DFT results

Substitutional Hg on the Cu site in AgCu$_2$PS$_4$ (I$\bar{4}$2m, No. 121) (1-in-8 replacement) was studied in DFT (PBEsol), where its substitution energy equals 1.86 eV.

GaAl$_3$As$_2$Sb$_2$ (Cm, No. 8) was studied in DFT (PBEsol), where its formation energy equals -0.23 eV per atom.

Within vdW-DF-C09, a substitutional Br impurity at the I site (site 2 of 2) in Rb2InBiI6 (R3, No. 146) (1 in 24) (remark: doubtful: it includes the strain energy of another functional's geometry) is found to have a substitution energy of -0.28 eV.

Ga$_8$Te$_5$SeS$_2$ (Pm, No. 6) was studied in HSE06+D3(BJ) (remark: doubtful: it includes the strain energy of another functional's geometry), where its energy of mixing from Ga8Te5Se3 and Ga8Te5S3 in the Pm structure equals 1.408 meV/atom.

A (0001) film of Ba (about 14 Å thick, with Ca for the outermost Ba) was studied in LDA+U, where its work function equals 2.65 eV.

Within DFT (PBEsol), substitutional O on the F site in LiScTl$_2$F$_6$ (Fm$\bar{3}$m, No. 225) (1-in-18 replacement) is found to have a net spin moment of the cell of 1 μB and a largest spin moment on one atom of 0.473 μB.

Within r2SCAN meta-GGA, substitutional Nb on the Ti site (site 1 of 2) in Ti$_3$GeO$_8$ (P$\bar{4}$m2, No. 115) (1-in-12 replacement) (remark: doubtful: the moment doesn't fit the electron count, so bands are partly filled on this k-mesh) is found to have a net spin moment of the cell of 0.555 μB and a largest spin moment on one atom of 0.060 μB.

Hf$_2$CuSi$_4$(001) surface (Cmcm, No. 63) (5.5 Å thick film) was studied in DFT (PBEsol), where its work function equals 4.41 eV.

Al6P5As (C2) was studied in HSE06 hybrid DFT, where its volume equals 20.9 Å³ per atom.

Substitutional Pt on the Ni site (next to 2 In, 6 Ni and 3 Sb) in Ni$_6$In$_2$SnSb (P$\bar{6}$m2, No. 187) (1-in-24 replacement) was studied in DFT (PBEsol), where its substitution energy equals 0.54 eV.

Cr$_5$Al(010) surface (Cmmm, No. 65) (12.1 Å thick film) was studied in r2SCAN meta-GGA (remark: doubtful), where its density of states within about 0.2 eV of the Fermi level equals 0.534 states/eV per atom, its spin polarisation near the Fermi level equals 13.58 % and its largest spin moment on one atom equals 3.505 μB.

A neutral Pd monovacancy in La$_2$PdAs (Cmcm, No. 63) (cell size N$_{atoms}$ = 32) was studied in SOGGA, where its density of states within about 0.4 eV of the Fermi level equals 0.632 states/eV per atom.

Within HSE06 hybrid DFT, Y$_3$GaSi$_3$(010) surface (Imm2, No. 44) (10.4 Å thick film) (remark: doubtful: it includes the strain energy of another functional's geometry) is found to have a surface energy of 1.60 J/m².

HfTeSCl$_2$ (Cm, No. 8) was studied in rev-vdW-DF2, where its volume equals 25.2 Å³ per atom.

Substitutional Hf on the Ti site in K$_2$CdTiO$_4$ (I$\bar{4}$, No. 82) (1-in-4 replacement) was studied in r2SCAN meta-GGA (remark: doubtful: two programs disagree under PBEsol), where its lattice constant c equals 8.092 Å.

Within r2SCAN meta-GGA, a neutral Cu monovacancy (2-fold site) in Cu$_4$In$_3$AlO$_8$ (C2/m, No. 12) (cell size N$_{atoms}$ = 32) is found to have a mean outward shift of the defect site's first shell of neighbours of -0.013 Å and a largest shift of a host atom of 0.113 Å.